Calculated properties

1. (-111)-oriented monoclinic HfO2 after surface hydroxylation (2.3 × 10¹⁴ terminal and 2.3 × 10¹⁴ bridging OH groups/cm²), surface Hf atom (bonded to 6 O, and to F of the adsorbate; 1.9 Å below the adsorbate-free surface's top heavy atom) beside intact adsorbed hexafluoroacetylacetone (enol), adsorbate coverage of 0.76 per nm²: HSE06 ΔSCF on r2SCAN+rVV10 geometries (remark: its lab check passed, but had no case like this; its calibration, in a metal, may not carry over; at best metastable, as a reacted form is lower; a bond of the surface opens; less sure for a transition metal in a compound) Hf 4f7/2 binding energy (referenced to the vacuum level of the adsorbate-free surface, calibrated to one measured line) 21.55 eV